At the r2SCAN+U level, ScV2O6 (space group P21) shows a calculated band gap of 1.0 eV.